Crystal & System & Method & Remark & Result \\
\hline
hydroxylated α-cristobalite SiO₂(101) (single silanols, 4.9 OH/nm²) & reaction O-Zr(NMe2)3* + N2H4 → O-Zr(NMe2)2(NHNH2)* + HNMe2 (co-reactant's ligand exchange; following O-H* + Zr(NMe2)4 → O-Zr(NMe2)3* + HNMe2; the grafted Zr is bonded to one O and one OH of the surface), simulation box cross-sectional area: 1.63 nm2 & HSE06-D3(BJ)//r²SCAN+rVV10 with a ωB97M-V cluster correction & not checked against measurements; the starting surface has a lower form & initial-state adsorption energy ΔE_ads (negative if energetically favourable) -0.91 eV \\
otherwise H-passivated Si(110) surface & reaction SiH3Cl(g) → SiH3* + Cl* (dissociative adsorption) at two top atoms that face each other across a trough (bare Si and bare Si), slab model with a 1.25 nm² lateral cell & r²SCAN+rVV10 & not checked against measurements & binding energy before reaction (negative if bound) -0.24 eV; overall reaction energy, from the separated reactants to the product -2.34 eV \\
Ge(111), with one H on each top Ge atom & etch step (*Ge)SiI3 + HCl(g) → *GeH + SiI3Cl(g) (HCl breaking the last Si-Ge back bond), 1.25 nm² cell & rev-vdW-DF2//r²SCAN+rVV10 & not checked against measurements & binding energy of the reactant to the surface (negative if bound) -0.24 eV; relative energy of the separated products (separated reactants = 0) -0.04 eV; final-state energy relative to the separated reactants (products still adsorbed) -0.44 eV; E_des of the gaseous product 0.40 eV \\